First-principles data

- orthorhombic Al6Fe6Ti (Immm, No. 71), (011) face, half a plane of Fe termination above 2 Al: r2SCAN moment within spheres of topmost atoms (Fe) 2.83 μB
- tetragonal Cu4TiSc (P4/mmm, No. 123), (110) face, Cu4TiSc termination above Cu4TiSc: r2SCAN moment within spheres of topmost atoms (Ti) 0.32 μB
- double perovskite TaCrCa2O6, (010) face, 2 O termination above Ca: r2SCAN+U moment within spheres of topmost atoms (Cr) 2.22 μB
- Co3Ga2Ge (Cmmm), (130) surface, ending in half a plane of Ga2Ge over 3 Co: r2SCAN moment within spheres of topmost atoms (Co) 1.00 μB
- tetragonal MnPrSi (P4/nmm, No. 129), (001) face, Pr termination above Si: r2SCAN (remark: 4f moments left out) moment within spheres of topmost atoms (Mn) 3.57 μB
- Er (P63/mmc), (10-11) surface, ending in Er over Er: r2SCAN (remark: 4f moments left out) moment within spheres of topmost atoms (Er) 0.29 μB
- rhombohedral Al4Co2Mn (R-3m, No. 166), (0001) face, Al termination above Co: r2SCAN moment within spheres of topmost atoms (Mn) 3.18 μB
- Rb2PuO2Cl4 (C2/m), (001) surface, ending in Rb over O: r2SCAN+rVV10 moment within spheres of topmost atoms (Pu) 1.62 μB